Calculated properties

## molybdenum(VI) dichloride dioxide (MoO₂Cl₂), two-dimensional crystal
r2SCAN meta-GGA results
valence band maximum below the vacuum level: 8.46 eV

## K₂MnHgCl₆(110) surface in P1̄, #2, slab thickness = 7.2 Å
GAM results
remark: not the ground state
valence band maximum below the vacuum level: 6.46 eV

## CaSb₂F₁₂ in C2, #5, two-dimensional crystal, layer number N = 1
HSEsol results
valence band maximum below the vacuum level: 12.48 eV

## K₂TlBr₃(010) surface in Immm, #71, slab thickness = 6.5 Å
r2SCAN meta-GGA results
valence band maximum below the vacuum level: 5.83 eV

## MgCd2STe2 in Imm2, (010) surface, 6.6 Å film
r2SCAN meta-GGA results
valence band maximum below the vacuum level: 5.83 eV

## AgCd₂AlS₄(100) surface in I4̄2m, #121, slab thickness = 11.5 Å
r2SCAN meta-GGA results
valence band maximum below the vacuum level: 6.56 eV

## Ca₂SnS₄(100) surface in Pbam, #55, slab thickness = 7.0 Å
DFT (PBEsol) results
valence band maximum below the vacuum level: 5.31 eV

## ordered In₀.₂₅Ga₀.₇₅As₀.₂₅Sb₀.₇₅(112̄0) surface in R3m, #160, slab thickness = 10.8 Å
SOGGA results
valence band maximum below the vacuum level: 4.57 eV

## SnI2O6F2, P substituting for O (site 1 of 3) in a sheet, 1 in 18
WC results
remark: doubtful
valence band maximum below the vacuum level: 6.37 eV

## ordered CdSe₀.₅Te₀.₅(100) surface in Pmn2₁, #31, slab thickness = 8.9 Å
DFT-LDA results
valence band maximum below the vacuum level: 5.70 eV

## Y₂Sc₂AlN₅(100) surface in C2/m, #12, slab thickness = 14.1 Å
WC results
valence band maximum below the vacuum level: 2.35 eV

## SnZnSSe in R3m, #160, two-dimensional crystal, layer number N = 1
DFT-LDA results
remark: doubtful
valence band maximum below the vacuum level: 5.88 eV

## RbScTe2 in R-3m, (11-20) surface, 4.3 Å film
HISS results
valence band maximum below the vacuum level: 5.49 eV

## ordered Sn₀.₅Ge₀.₅Se₀.₅Te₀.₅(010) surface in R3m, #160, slab thickness = 4.2 Å
DFT-LDA results
valence band maximum below the vacuum level: 4.91 eV

## NaInSe₂(112̄0) surface in R3̄m, #166, slab thickness = 7.9 Å
DFT (PBEsol) results
valence band maximum below the vacuum level: 5.46 eV

## Ac₂S₂Te(112̄0) surface in P3̄m1, #164, slab thickness = 9.7 Å
r2SCAN meta-GGA results
valence band maximum below the vacuum level: 4.55 eV

## La₂NiRuO₆(010) surface in P2₁/c, #14, slab thickness = 8.5 Å
r2SCAN meta-GGA results
valence band maximum below the vacuum level: 4.48 eV

## Cu₂SiTe₃(010) surface in Fdd2, #43, slab thickness = 12.5 Å
HSE06 hybrid DFT results
valence band maximum below the vacuum level: 5.45 eV

## CdGe₂O₅(010) surface in P1̄, #2, slab thickness = 9.9 Å
DFT-LDA results
valence band maximum below the vacuum level: 6.98 eV

## AlBN₂(100) surface in P4̄m2, #115, slab thickness = 9.8 Å
DFT (PBEsol) results
valence band maximum below the vacuum level: 5.59 eV

## α-strontium uranate(112̄0) surface, slab thickness = 5.8 Å
MVS results
valence band maximum below the vacuum level: 4.89 eV

## gadolinium monosilicide (GdSi) in Pnma, #62, (010) facet, slab thickness = 3.8 Å
HSE06 hybrid DFT results
valence band maximum below the vacuum level: 2.99 eV

## ordered Hg₀.₇₅Zn₀.₂₅Te(112̄0) surface in R3m, #160, slab thickness = 9.1 Å
HSE06 hybrid DFT results
valence band maximum below the vacuum level: 5.46 eV

## TaMoReSe6, sheet
DFT (PBEsol) results
valence band maximum below the vacuum level: 5.11 eV